First-principles data

crystal, case, functional, remark, result
In-N bond breaking by HCl(aq) in InN modeled as an In(OH)2(H2O)-NH2 cluster, "3 further explicit waters, etchant at 1 mol/L, its parts already together, a path on which the metal first binds the new group", PBE0-D3(BJ)/SMD//B3LYP-D4, "this method missed its lab check; the metal has fewer neighbors than in many solids, so may react far more easily than its film; the metal may hold too few waters; ωB97M-V's barriers on metals are below measured ones", "Gibbs free energy barrier at 25 °C (largest rise from the reactants or any preceding minimum) 47.8 kJ/mol; log10 k (Eyring, per bond, k in s⁻¹, 25 °C, 1 M preassociated etchant) 4.4"
aqueous Ge-Si scission with F⁻ as the etching species (GeH2(SiH3)-SiH3 cluster for SiGe), "2 further explicit waters, etchant at 1 mol/L, direct path with no adduct", PBE0-D3(BJ)/SMD//B3LYP-D4, this method missed its lab check; ωB97M-V's barriers for Ge and SiGe are far above those from measured etch rates, Gibbs free energy barrier at 25 °C (largest rise from the reactants or any preceding minimum) 159.6 kJ/mol; log10 of the reaction rate per bond in 1/s from the Eyring equation at 25 °C with 1 M etchant -15.2
Al-P bond breaking by HBr(aq) in AlP modeled as an Al(OH)2(H2O)-PH2 cluster, "3 further explicit waters, etchant at 1 mol/L, its parts already together, a path on which the metal first binds the new group", ωB97M-V/SMD//B3LYP-D4, "this method missed its lab check; the metal has fewer neighbors than in many solids, so may react far more easily than its film; the metal may hold too few waters; ωB97M-V's barriers on metals are below measured ones", "Gibbs free energy barrier at 25 °C (largest rise from the reactants or any preceding minimum) 40.8 kJ/mol; log10 k (Eyring, per bond, k in s⁻¹, 25 °C, 1 M preassociated etchant) 5.7"
wet chemical oxidation of the Si-Ge bond in SiGe (cluster model SiH(GeH3)(OH)-GeH3) by ClO⁻ in water, "3 further explicit waters, etchant at 1 mol/L, one-step oxidation", r²SCAN-D4/SMD//B3LYP-D4, "this method missed its lab check; only the oxidant's O transfer was searched, and its Cl transfer may be much faster; ωB97M-V's barriers for Ge and SiGe are far above those from measured etch rates", Gibbs free energy barrier at 25 °C (largest rise from the reactants or any preceding minimum) 38.7 kJ/mol; log10 of the reaction rate per bond in 1/s from the Eyring equation at 25 °C with 1 M etchant 6.0
Mo-O bond breaking by H3PO4(aq) in MoO3 modeled as a MoO2(OH)-OMoO2OH cluster, "1 further explicit water, etchant at 1 mol/L, a path on which the metal first binds the new group", r²SCAN-D4/SMD//B3LYP-D4, "this method missed its lab check; the metal has fewer neighbors than in many solids, so may react far more easily than its film; the metal may hold too few waters; ωB97M-V's barriers on metals are below measured ones; forms with a further bridge, which can be much lower, were left out", Gibbs free energy barrier at 25 °C (largest rise from the reactants or any preceding minimum) 28.5 kJ/mol; log10 of the reaction rate per bond in 1/s from the Eyring equation at 25 °C with 1 M etchant 7.8
the aqueous oxidation of the Si-Ge bond of SiH(GeH3)2-GeH3 (a cluster model of SiGe) by H2O2 with HF, "3 further explicit waters, etchant at 1 mol/L, its parts already together, an alternative to the lowest path found, one-step oxidation", ωB97M-V/C-PCM//B3LYP-D4, this method missed its lab check; ωB97M-V's barriers for Ge and SiGe are far above those from measured etch rates, Gibbs free energy barrier at 25 °C (largest rise from the reactants or any preceding minimum) 155.5 kJ/mol
"H2O2 oxidation of the Si-Si bond in SiH3-SiH3, a cluster model of silicon, in water", "6 further explicit waters, etchant at 1 mol/L, an alternative to the lowest path found, one-step oxidation", PBE0-D3(BJ)/SMD//B3LYP-D4, this method missed its lab check, Gibbs free energy barrier at 25 °C (largest rise from the reactants or any preceding minimum) 112.9 kJ/mol
aqueous oxidation of the Si-Si bond of SiH(OSiH3)2-SiH3 (a cluster model of silicon's native oxide) by peracetic acid with HF, "3 further explicit waters, etchant at 1 mol/L, its parts already together, multistep oxidation", LC-ωPBE-D3(BJ)/SMD//B3LYP-D4, this method missed its lab check, "Gibbs free energy barrier at 25 °C (largest rise from the reactants or any preceding minimum) 109.9 kJ/mol; log10 k (Eyring, per bond, k in s⁻¹, 25 °C, 1 M preassociated etchant) -6.5"
"aqueous cleavage of the Ge-Si bond of Ge(OH)2-Si on an edge of a ten-atom cage cut from silicon and capped with H, as on a (100) face, with Si elsewhere (a cluster model of SiGe) by OH⁻", "3 further explicit waters, etchant at 1 mol/L, associative path", ωB97M-V/SMD//B3LYP-D4, this method missed its lab check; ωB97M-V's barriers for Ge and SiGe are far above those from measured etch rates, "Gibbs free energy barrier at 25 °C (largest rise from the reactants or any preceding minimum) 66.3 kJ/mol; log10 of the reaction rate per bond in 1/s from the Eyring equation at 25 °C with 1 M etchant 1.2; common logarithm of the per-bond second-order rate constant k_2 in L mol⁻¹ s⁻¹ (Eyring theory, 25 °C, infinite dilution) 1.2"
"the aqueous cleavage of the Si-C bond of SiF3-CH=CH2 (a cluster model of a low-k film, as made or after a plasma) by acid hydrolysis with H3O⁺", "3 further explicit waters, etchant at 1 mol/L, associative path", r²SCAN-D4/SMD//B3LYP-D4, "this method missed its lab check; probably too high, as the hydronium must stay beside the bond", Gibbs free energy barrier at 25 °C (largest rise from the reactants or any preceding minimum) 124.0 kJ/mol; log10 of the reaction rate per bond in 1/s from the Eyring equation at 25 °C with 1 M etchant -8.9
aqueous reaction of the HF2⁻ ion with HfF3-NHHf(OH)3 (a model cluster for the oxidised surface of hafnium nitride) that breaks the Hf–N bond, "3 further explicit waters, etchant at 1 mol/L, a path on which the metal first binds the new group", ωB97M-V/C-PCM//B3LYP-D4, "this method missed its lab check; the metal has fewer neighbors than in many solids, so may react far more easily than its film; the metal may hold too few waters; ωB97M-V's barriers on metals are below measured ones; forms with a further bridge, which can be much lower, were left out", Gibbs free energy barrier at 25 °C (largest rise from the reactants or any preceding minimum) 69.5 kJ/mol; log10 of the reaction rate per bond in 1/s from the Eyring equation at 25 °C with 1 M etchant 0.6
the aqueous cleavage of the Si-N bond of Si(OSiH3)(NH2)2-NHSiH3 (a cluster model of silicon oxynitride) by HF with H3PO4, "3 further explicit waters, etchant at 1 mol/L, its parts already together, associative path", ωB97M-V/C-PCM//B3LYP-D4, "this method missed its lab check; probably overstates the barrier, as another protonated group would leave first; another of the molecules may react from a side branch more easily; ωB97M-V's Si-N barriers are far below those from measured etch rates", "ΔG‡(25 °C, largest rise from reactants or any earlier minimum, incl. off-path) 81.6 kJ/mol; log10 k (Eyring, per bond, k in s⁻¹, 25 °C, 1 M preassociated etchant) -1.5"
the aqueous cleavage of the Si-C bond of SiF3-CH2CH2SiH3 (a cluster model of SiC or SiCO) by HF2⁻, "3 further explicit waters, etchant at 1 mol/L, associative path", ωB97M-V/C-PCM//B3LYP-D4, "this method missed its lab check; B3LYP-D4 and ωB97M-V disagree, so the saddle may be misplaced", Gibbs free energy barrier at 25 °C (largest rise from the reactants or any preceding minimum) 111.9 kJ/mol; log10 of the reaction rate per bond in 1/s from the Eyring equation at 25 °C with 1 M etchant -6.8
the aqueous cleavage of the Si-F bond of Si(SiH3)3-F (a cluster model of silicon after a halogen's etch) by acid hydrolysis with H3O⁺, "2 further explicit waters, etchant at 1 mol/L, direct path with no adduct", DLPNO-CCSD(T)/CBS//B3LYP-D4 plus ωB97M-V/SMD solvation, "this method missed its lab check; probably too high, as the hydronium must stay beside the bond", Gibbs free energy barrier at 25 °C (largest rise from the reactants or any preceding minimum) 89.3 kJ/mol; log10 of the reaction rate per bond in 1/s from the Eyring equation at 25 °C with 1 M etchant -2.8
Hf-O bond cleavage in the Hf(OH)3-OY(OH)2(H2O) cluster model of doped or mixed HfO2 by H3PO4 in aqueous solution, "3 further explicit waters, etchant at 1 mol/L, a path on which the metal first binds the new group", ωB97M-V/C-PCM//B3LYP-D4, "this method missed its lab check; the metal has fewer neighbors than in many solids, so may react far more easily than its film; the metal may hold too few waters; ωB97M-V's barriers on metals are below measured ones; forms with a further bridge, which can be much lower, were left out", "ΔG‡(25 °C, largest rise from reactants or any earlier minimum, incl. off-path) 58.5 kJ/mol; log10 of the reaction rate per bond in 1/s from the Eyring equation at 25 °C with 1 M etchant 2.6"
wet-etch step in which aqueous HF2⁻ breaks the Si-N bond of the SiCN cluster model SiF3-N(CH3)SiH3, "3 further explicit waters, etchant at 1 mol/L, associative path", r²SCAN-D4/SMD//B3LYP-D4, this method missed its lab check; ωB97M-V's Si-N barriers are far below those from measured etch rates, Gibbs free energy barrier at 25 °C (largest rise from the reactants or any preceding minimum) 27.8 kJ/mol; log10 of the reaction rate per bond in 1/s from the Eyring equation at 25 °C with 1 M etchant 7.9
aqueous-phase Cl2 oxidation of the Si(SiH3)(OH)2-SiH3 cluster model of Si at its Si-Si bond, "3 further explicit waters, etchant at 1 mol/L, one-step oxidation", PBE0-D3(BJ)/SMD//B3LYP-D4, this method missed its lab check, Gibbs free energy barrier at 25 °C (largest rise from the reactants or any preceding minimum) 48.0 kJ/mol; log10 of the reaction rate per bond in 1/s from the Eyring equation at 25 °C with 1 M etchant 4.4
Si–Si oxidation reaction between the HO2⁻ anion and the SiH2(OH)–SiF3 molecular cluster model of silicon in water, "3 further explicit waters, etchant at 1 mol/L, an alternative to the lowest path found, multistep oxidation", PBE0-D3(BJ)/SMD//B3LYP-D4, this method missed its lab check, Gibbs free energy barrier at 25 °C (largest rise from the reactants or any preceding minimum) 58.5 kJ/mol
the aqueous cleavage of the Ge-O bond of Ge(SiH3)3-OH (a cluster model of SiGe) by HF with H3O⁺, "3 further explicit waters, etchant at 1 mol/L, its parts already together, an alternative to the lowest path found, direct path with no adduct", ωB97M-V/C-PCM//B3LYP-D4, "this method missed its lab check; rough, as a constrained structure stands in for a saddle", Gibbs free energy barrier at 25 °C (largest rise from the reactants or any preceding minimum) 31.0 kJ/mol
Si-Ge bond breaking by HF(aq) in SiGe modeled as a Si(OH)2F-GeH3 cluster, "3 further explicit waters, etchant at 1 mol/L, associative path", PBE0-D3(BJ)/SMD//B3LYP-D4, this method missed its lab check; ωB97M-V's barriers for Ge and SiGe are far above those from measured etch rates, Gibbs free energy barrier at 25 °C (largest rise from the reactants or any preceding minimum) 63.7 kJ/mol; log10 of the reaction rate per bond in 1/s from the Eyring equation at 25 °C with 1 M etchant 1.6
cleavage of the Si–N bond in the silicon nitride model cluster Si(NHSiH3)(NH2)2-NH2 by aqueous HF2⁻ in the presence of NH4⁺, "3 further explicit waters, etchant at 1 mol/L, its parts already together, associative path", ωB97M-V/C-PCM//B3LYP-D4, this method missed its lab check; ωB97M-V's Si-N barriers are far below those from measured etch rates, "Gibbs free energy barrier at 25 °C (largest rise from the reactants or any preceding minimum) 39.0 kJ/mol; log10 k (Eyring, per bond, k in s⁻¹, 25 °C, 1 M preassociated etchant) 6.0"
splitting of the Ge-Ge bond by HF under aqueous conditions in the Ge(GeH3)(OH)2-GeH3 cluster representing germanium, "4 further explicit waters, etchant at 1 mol/L, an alternative to the lowest path found, associative path", ωB97M-V/SMD//B3LYP-D4, this method missed its lab check; the vibrations don't confirm a saddle; ωB97M-V's barriers for Ge and SiGe are far above those from measured etch rates, Gibbs free energy barrier at 25 °C (largest rise from the reactants or any preceding minimum) 134.7 kJ/mol
Ge–O bond-breaking reaction Ge(OH)F2-OSiH3 + F⁻ in water (SiGe oxide cluster model), "3 further explicit waters, etchant at 1 mol/L, an alternative to the lowest path found, associative path", ωB97M-V/SMD//B3LYP-D4, this method missed its lab check, Gibbs free energy barrier at 25 °C (largest rise from the reactants or any preceding minimum) 31.8 kJ/mol
hydrolysis of the Hf-O bond of HfF3-OSi(OH)3 under acidic conditions with H3O⁺ in aqueous solution (cluster model of a silicate of Hf), "3 further explicit waters, etchant at 1 mol/L, hydrolysis", ωB97M-V/C-PCM//B3LYP-D4, "this method missed its lab check; B3LYP-D4 and ωB97M-V disagree, so the saddle may be misplaced; the metal has fewer neighbors than in many solids, so may react far more easily than its film; the metal may hold too few waters; ωB97M-V's barriers on metals are below measured ones; forms with a further bridge, which can be much lower, were left out", Gibbs free energy barrier at 25 °C (largest rise from the reactants or any preceding minimum) 0.0 kJ/mol; log10 of the reaction rate per bond in 1/s from the Eyring equation at 25 °C with 1 M etchant 12.8
SiON wet-etch step in which H3PO4 and H3O⁺ jointly cleave the Si-O bond of the model cluster Si(NH2)3-OSiH3 in water, "3 further explicit waters, etchant at 1 mol/L, its parts already together, an alternative to the lowest path found, associative path", PBE0-D3(BJ)/SMD//B3LYP-D4, this method missed its lab check; a structure keeps a stray imaginary mode, Gibbs free energy barrier at 25 °C (largest rise from the reactants or any preceding minimum) 72.2 kJ/mol
"aqueous cleavage of the Ge-Ge bond of GeH2-Ge on an edge of a ten-atom cage cut from germanium and capped with H, as on a (100) face (a cluster model of germanium) by OH⁻", "3 further explicit waters, etchant at 1 mol/L, direct path with no adduct", PBE0-D3(BJ)/SMD//B3LYP-D4, this method missed its lab check; ωB97M-V's barriers for Ge and SiGe are far above those from measured etch rates, Gibbs free energy barrier at 25 °C (largest rise from the reactants or any preceding minimum) 113.5 kJ/mol; log10 of the reaction rate per bond in 1/s from the Eyring equation at 25 °C with 1 M etchant -7.1
aqueous cleavage of the Si-B bond of Si(OH)3-BH3⁻ (a cluster model of boron-doped silicon) by F⁻, "3 further explicit waters, etchant at 1 mol/L, dissociative path", r²SCAN-D4/SMD//B3LYP-D4, this method missed its lab check; continuum solvation is poor at so high a charge, Gibbs free energy barrier at 25 °C (largest rise from the reactants or any preceding minimum) 126.4 kJ/mol; log10 of the reaction rate per bond in 1/s from the Eyring equation at 25 °C with 1 M etchant -9.4
the aqueous cleavage of the Si-N bond of Si(NHSiH3)2(NH2)-NHSiH3 (a cluster model of silicon nitride) by H3PO4 with H3O⁺, "3 further explicit waters, etchant at 1 mol/L, its parts already together, associative path", ωB97M-V/C-PCM//B3LYP-D4, this method missed its lab check; ωB97M-V's Si-N barriers are far below those from measured etch rates, "Gibbs free energy barrier at 25 °C (largest rise from the reactants or any preceding minimum) 57.2 kJ/mol; log10 k (Eyring, per bond, k in s⁻¹, 25 °C, 1 M preassociated etchant) 2.8"
"water-only wet etch step on an oxidized Zr nitride surface (cluster ZrF3-NHZr(OH)3, Zr-N bond hydrolyzed)", "3 further explicit waters, in pure water, hydrolysis", r²SCAN-D4/SMD//B3LYP-D4, "this method missed its lab check; the metal has fewer neighbors than in many solids, so may react far more easily than its film; the metal may hold too few waters; ωB97M-V's barriers on metals are below measured ones; forms with a further bridge, which can be much lower, were left out", Gibbs free energy barrier at 25 °C (largest rise from the reactants or any preceding minimum) 54.1 kJ/mol; log10 of the pseudo-first-order Eyring rate constant per bond in s⁻¹ at 25 °C in pure water 3.3
"the aqueous cleavage of the Si-O bond of Si-OH at a corner of the cage Si4O6, whose other corners bear H (a cluster model of SiO2) by HF2⁻", "3 further explicit waters, etchant at 1 mol/L, an alternative to the lowest path found, associative path", ωB97M-V/SMD//B3LYP-D4, this method missed its lab check, Gibbs free energy barrier at 25 °C (largest rise from the reactants or any preceding minimum) 33.3 kJ/mol
NH3-aided breaking of the Si-Si bond by H2O under aqueous conditions in silicon modeled as the cluster Si(SiH3)3-SiH3, "3 further explicit waters, etchant at 1 mol/L, an alternative to the lowest path found, associative path", ωB97M-V/C-PCM//B3LYP-D4, this method missed its lab check, Gibbs free energy barrier at 25 °C (largest rise from the reactants or any preceding minimum) 114.4 kJ/mol
Ta-O bond breaking by H3PO4(aq) in Ta2O5 modeled as a TaO(OH)2-OTaO(OH)2 cluster, "4 further explicit waters, etchant at 1 mol/L, an alternative to the lowest path found, a path on which the metal first binds the new group", ωB97M-V/C-PCM//B3LYP-D4, "this method missed its lab check; the vibrations don't confirm a saddle; the metal has fewer neighbors than in many solids, so may react far more easily than its film; the metal may hold too few waters; ωB97M-V's barriers on metals are below measured ones; forms with a further bridge, which can be much lower, were left out", Gibbs free energy barrier at 25 °C (largest rise from the reactants or any preceding minimum) 74.0 kJ/mol